Relaxed structures from a DFT study of the aqueous equilibrium [Ca(C4H5O6)(H2O)7]⁺ ⇌ [Ca(C4H4O6)(H2O)5] + 2 H2O + H⁺; ligand, in any protonation state: L-tartrate

They can include metastable forms and fragments. Learned potentials proposed many of the starting structures.

A dissolved species (4 C, 1 Ca, 17 H and 12 O atoms, charge +1, singlet), relaxed in B3LYP-D4 in a continuum of water:
34
pbc="F F F"
Ca 1.426 -0.199 -1.021
O 0.724 -0.889 1.139
C 0.206 -0.119 2
O 0.735 0.917 2.466
C -1.226 -0.474 2.435
O -1.551 -1.799 2.073
C -2.2 0.53 1.778
O -2.165 0.467 0.364
C -3.634 0.258 2.233
O -3.954 0.169 3.402
O -4.525 0.14 1.257
H -1.307 -0.359 3.527
H -1.95 1.543 2.134
O 0.975 0.161 -3.358
O 2.65 1.205 0.555
O 2.224 -2.446 -1.226
O -0.751 -1.275 -1.362
O -0.054 1.789 -0.79
O 3.584 0.204 -2.043
H -0.912 -2.049 1.378
H -1.491 1.09 0.003
H -4.054 0.253 0.401
H 1.562 0.586 -4.001
H 0.101 0.137 -3.774
H 2.925 2.115 0.367
H 2.071 1.248 1.359
H 3.157 -2.687 -1.334
H 1.804 -3.214 -0.807
H -1.398 -0.888 -0.735
H -1.186 -1.249 -2.228
H -0.352 2.219 -1.608
H 0.29 2.508 -0.235
H 4.377 0.353 -1.505
H 3.898 -0.244 -2.843

A dissolved species (4 C, 1 Ca, 19 H and 13 O atoms, charge +1, singlet), relaxed in B3LYP-D4 in a continuum of water:
37
pbc="F F F"
Ca -0.283 -0.828 1.506
O 0.467 -1.279 -0.733
C -0.117 -0.951 -1.805
O -1.296 -1.233 -2.118
C 0.721 -0.098 -2.779
O 2.069 -0.047 -2.361
C 0.125 1.319 -2.887
O 0.068 1.896 -1.593
C 0.95 2.133 -3.882
O 1.541 3.195 -3.348
O 1.038 1.824 -5.054
H 0.657 -0.555 -3.779
H -0.884 1.235 -3.324
O 1.972 -1.846 1.74
O 1.279 1.051 0.869
O -1.639 0.96 0.463
O 0.54 0.077 3.648
O -2.286 -0.436 2.943
O -2.089 -2.121 0.351
O -0.503 -2.919 2.789
H 2.07 -0.405 -1.451
H -0.186 2.83 -1.652
H 2.035 3.683 -4.036
H 2.293 -2.138 2.606
H 2.708 -1.343 1.358
H 1.058 1.403 -0.016
H 1.299 1.825 1.451
H -1.2 1.322 -0.335
H -2.531 0.715 0.175
H 1.444 0.416 3.732
H -0.008 0.682 4.17
H -2.27 -0.675 3.882
H -2.71 0.436 2.914
H -3.01 -1.913 0.567
H -1.972 -1.875 -0.601
H 0.038 -3.086 3.576
H -1.385 -3.252 3.014

A dissolved species (4 C, 1 Ca, 15 H and 11 O atoms, charge +1, singlet), relaxed in B3LYP-D4 in a continuum of water:
31
pbc="F F F"
Ca 1.531 -0.346 -0.943
O 0.409 1.518 0.283
C -0.693 1.151 -0.214
O -0.783 0.441 -1.249
C -1.97 1.514 0.554
O -1.673 2.354 1.65
C -2.636 0.219 1.046
O -1.798 -0.518 1.922
C -4.003 0.498 1.682
O -4.835 1.215 1.164
O -4.25 -0.127 2.826
H -2.664 2.015 -0.139
H -2.838 -0.424 0.175
O 0.864 -1.531 -2.918
O 2.546 1.176 -2.479
O 3.229 0.365 0.595
O 0.396 -1.748 0.641
O 3.178 -2.073 -1.13
H -0.699 2.421 1.684
H -1.384 0.093 2.559
H -3.473 -0.668 3.08
H 0.073 -1.305 -3.43
H 1.449 -1.997 -3.534
H 2.265 1.278 -3.402
H 2.942 2.027 -2.234
H 4.174 0.154 0.539
H 3.178 1.212 1.064
H 0.847 -2.376 1.225
H -0.382 -1.42 1.145
H 3.081 -2.895 -1.636
H 3.919 -2.225 -0.524

A dissolved species (4 C, 1 Ca, 13 H and 10 O atoms, charge +1, singlet), relaxed in B3LYP-D4 in a continuum of water:
28
pbc="F F F"
Ca 0.958 0.774 0.257
O -0.674 -2.735 -2.148
C -0.575 -1.948 -1.098
O 0.454 -1.32 -0.887
C -1.807 -1.907 -0.183
O -2.953 -2.34 -0.878
C -2.021 -0.521 0.473
O -0.973 -0.199 1.372
C -2.094 0.554 -0.626
O -3.046 0.442 -1.432
O -1.163 1.407 -0.669
H -1.603 -2.635 0.622
H -2.987 -0.561 0.999
O 1.572 1.709 -1.87
O 3.267 0.158 -0.021
O 1.703 0.179 2.47
O 1.2 2.985 1.112
H -1.584 -3.105 -2.187
H -3.313 -1.561 -1.354
H -0.95 -0.835 2.105
H 2.44 2.076 -2.096
H 0.933 2.198 -2.411
H 3.739 -0.442 0.578
H 3.684 0.035 -0.888
H 2.575 0.41 2.826
H 1.107 0.176 3.236
H 1.186 3.216 2.054
H 0.926 3.789 0.643

A dissolved species with 12 outer waters (4 C, 1 Ca, 43 H and 25 O atoms, charge +1, singlet), relaxed in B3LYP-D4 in a continuum of water:
73
pbc="F F F"
Ca -0.149 -1.01 0.428
O 0.384 -1.261 -1.919
C -0.276 -0.898 -2.931
O -1.47 -1.186 -3.18
C 0.509 -0.001 -3.915
O 1.882 -0.033 -3.572
C -0.039 1.439 -3.884
O -0.01 1.935 -2.565
C 0.767 2.285 -4.869
O 1.539 3.198 -4.293
O 0.704 2.115 -6.072
H 0.37 -0.39 -4.936
H -1.07 1.414 -4.276
O 2.007 -2.186 0.284
O 1.221 1.057 -0.22
O -1.64 0.803 -0.6
O 1.059 -0.082 2.468
O -2.025 -0.407 1.982
O -1.799 -2.536 -0.658
O -0.337 -3.035 1.828
H 1.902 -0.477 -2.696
H -0.395 2.852 -2.525
H 2.026 3.696 -4.977
H 2.359 -2.503 1.147
H 2.706 -1.605 -0.078
H 0.937 1.428 -1.082
H 1.102 1.766 0.447
H -1.16 1.224 -1.346
H -2.496 0.506 -0.991
H 2.041 -0.113 2.386
H 0.857 0.879 2.517
H -2.065 -0.795 2.888
H -2.146 0.559 2.082
H -2.711 -2.488 -0.323
H -1.837 -2.209 -1.582
H 0.056 -2.949 2.713
H -1.265 -3.32 1.995
O 0.583 2.595 2.005
H -0.395 2.703 1.915
H 0.918 3.399 2.428
O 4.305 1.218 -2.941
H 3.42 0.982 -3.291
H 4.272 2.177 -2.809
O -1.121 4.354 -2.412
H -0.481 5.079 -2.49
H -1.536 4.481 -1.544
O -3.891 -0.206 -1.804
H -4.075 -0.794 -1.039
H -3.269 -0.699 -2.37
O 0.648 -1.952 4.351
H 0.798 -1.142 3.795
H 1.081 -1.784 5.202
O 3.839 -0.215 2.249
H 3.993 -0.078 1.284
H 4.389 0.438 2.709
O -2.981 -3.628 2.483
H -2.835 -3.033 3.25
H -3.469 -3.075 1.841
O -4.119 -1.596 0.676
H -3.472 -1.046 1.186
H -4.989 -1.437 1.072
O -2.095 -1.758 4.373
H -2.454 -1.391 5.194
H -1.122 -1.865 4.517
O 3.676 -0.016 -0.467
H 2.805 0.45 -0.396
H 4.078 0.356 -1.282
O 3.055 -2.83 2.814
H 2.284 -2.694 3.397
H 3.47 -1.942 2.758
O -2.065 2.357 1.538
H -1.985 1.931 0.644
H -2.797 2.989 1.485

A dissolved species with 12 outer waters (4 C, 1 Ca, 37 H and 22 O atoms, charge +1, singlet), relaxed in B3LYP-D4 in a continuum of water:
64
pbc="F F F"
Ca 0.218 -0.244 -0.114
O -0.801 -3.792 -2.822
C -0.846 -3.058 -1.729
O 0.043 -2.255 -1.484
C -2.055 -3.3 -0.816
O -3.103 -3.907 -1.538
C -2.512 -2.009 -0.09
O -1.552 -1.563 0.834
C -2.777 -0.911 -1.131
O -3.618 -1.157 -2.018
O -2.074 0.146 -1.033
H -1.714 -4.014 -0.047
H -3.463 -2.25 0.411
O 0.704 0.983 -2.144
O 2.558 -0.744 -0.35
O 1.036 -0.76 2.112
O 0.144 1.973 0.843
H -1.623 -4.326 -2.883
H -3.589 -3.188 -1.996
H -1.562 -2.125 1.662
H 1.467 1.609 -2.083
H -0.056 1.497 -2.5
H 3.111 -0.466 0.408
H 3.085 -0.528 -1.158
H 1.914 -0.358 2.303
H 0.466 -0.607 2.903
H -0.336 1.985 1.705
H -0.32 2.657 0.298
O 2.754 2.72 0.912
H 1.783 2.525 0.967
H 2.879 3.582 1.337
O -1.622 1.874 2.969
H -2.306 1.924 2.248
H -1.764 2.656 3.524
O -3.187 2.075 0.765
H -2.723 2.846 0.38
H -2.865 1.335 0.21
O -0.768 -0.418 4.145
H -0.474 -0.22 5.047
H -1.176 0.416 3.8
O 2.955 2.51 -1.817
H 3.057 3.372 -2.245
H 2.964 2.683 -0.843
O 3.965 0.01 -2.598
H 3.746 0.949 -2.418
H 3.285 -0.275 -3.249
O 3.536 0.356 2.022
H 3.402 1.292 1.736
H 4.316 0.342 2.595
O -1.707 2.142 -2.748
H -2.213 2.179 -3.573
H -2.048 1.366 -2.228
O -1.342 3.757 -0.595
H -1.099 4.682 -0.748
H -1.488 3.353 -1.484
O 1.707 -0.709 -4.094
H 1.234 -0.119 -3.461
H 1.61 -0.282 -4.958
O -1.451 -2.916 3.103
H -0.557 -3.291 2.93
H -1.275 -2.102 3.624
O 1.11 -3.528 2.217
H 1.798 -3.821 2.834
H 1.22 -2.55 2.153
